| Compound | Space group | Functional | Net moment [μB per atom] |
|---|---|---|---|
| LiNi4O5 | I4/m | r²SCAN+U | 0.00 |
| wittichenite (BiCu3S3) | - | r2SCAN | 0.00 |